DFT results

At the PBE level, LaY5Nb2O14 (space group C2/m) (remark: doubtful: it includes the strain energy of another functional's geometry) shows an energy of mixing from La3NbO7 and Y3NbO7 in the Cmcm structure of -17.39 meV/atom.
According to SevenNet-0 (machine-learned potential), La2YNbO7 (space group No. 40) (remark: doubtful: the cell and its end members may not have kept one structure) has an energy of mixing from La3NbO7 and Y3NbO7 in the Cmcm structure of -10.86 meV/atom.